Compound & Symmetry & Functional & Result & experiment \\
\hline
RbNa3Br4 & Pm-3m & LDA & bulk elastic modulus 23 GPa & - \\
alpha-elemental tin & - & GGA-PBEsol & electronic DOS in a window of about ±0.4 eV centered on the Fermi energy 0.089 states/eV per atom; arithmetic mean of the Voigt and Reuss shear moduli 21.54 GPa; Young's modulus (Voigt–Reuss–Hill average) 55.11 GPa; C11 62.01 GPa; C12 31.37 GPa; C44 27.07 GPa & C11 = 69 GPa (semiconducting form), C12 = 29 GPa (diamond), C44 = 36.2 GPa (gray tin); Sn (I41/amd): Young's modulus = 55 GPa (polycrystal, rolled); Sn (tetragonal, I41/amd): shear modulus = 18.4 GPa \\